Si on N's site with added H near the interface of Si3N4 on the polar faces of GaN, 3.9 Å into the GaN from interface 1, the Ga face, (0001), of GaN against Si3N4 by HISS (remark: one site in one model; shallow levels aren't counted; includes a wider rearrangement of the stack; its depth differs with its charge) => stable charge with the Fermi level at the VBM of GaN 4 e, stable charge with the Fermi level at the CBM of GaN 0.00 e